Computed values

Crystal; Symmetry; Case; Method; Remark; Electron effective mass m* [m_e]
ordered Mg0.5Cd0.5SnP2; I-4; -; PBEsol; -; 0.09
ordered AlP0.5As0.25Sb0.25; Pm; -; r2SCAN; doubtful; 0.31
ordered In0.5Al0.5BP2; Amm2; +2% strain applied along the [001] axis; PBE; -; 0.52
SnSi5C6; P3m1; +2.4% biaxial strain in the (0001) plane, other dimensions held; PBE+D3; -; 0.40
ordered Sn0.25Si0.75C; P-43m; +1.6% strain applied along the [111] axis; r2SCAN; -; 0.49
Al2O3; Ia-3; on the lattice of Mn2O3; PBEsol; -; 0.32
W4S7Se; Pm; +1% uniaxial strain along [010], other dimensions held; GFN1-xTB (tight binding); -; 0.61
LaNaAsI; P4/mmm; -; r2SCAN; -; 0.20
ordered Ga0.5Al0.5N; Pmc2_1; uniaxial strain ∥ [010]: -3%, transverse dimensions constant; PBE; -; 0.25
TiSO5; Pnma; +1.6% equibiaxial strain in (001), other strain components zero; PBEsol; doubtful; 1.08
InAl3O6; R3; +1.5% biaxial strain in the (10-10) plane; PBE; -; 0.34
NaBr; Fm-3m; same cell size and shape as AgBr; r²SCAN+D3(BJ); -; 0.32
LaNaCs2Cl6; P4/mmm; P = 8 GPa; PBEsol; -; 1.01
Al2Ga3InAs6; P3m1; -; PBEsol; doubtful: the gap is so narrow that the bands may be inverted; 0.05
InSc4Y2N7; Cm; -; mBJ; -; 0.41
cubic CaZrO3; Pm-3m; on the lattice of SrZrO3; TPSS; -; 0.53